Compound & Symmetry & Functional & Imaginary part of the dielectric constant due to interband transitions at 0.5 eV & Imaginary part of the dielectric constant due to interband transitions at 0.75 eV & Imaginary part of the dielectric constant due to interband transitions at 1 eV & Imaginary part of the dielectric constant due to interband transitions at 1.25 eV & Imaginary part of the dielectric constant due to interband transitions at 1.5 eV & Imaginary part of the dielectric constant due to interband transitions at 2 eV \\
\hline
orthorhombic ScNi₂Ge & Cmcm & r2SCAN & 26 & 34 & 30 & 34 & 28 & 18 \\
La2BiTe & R-3m & r2SCAN+rVV10 & 1.7 & 0.63 & 0.39 & 0.63 & 1.8 & 6.3 \\